[r²SCAN] orthorhombic Ni5Fe5Si6 (Amm2, orthorhombic): E_form = -0.36 eV atom⁻¹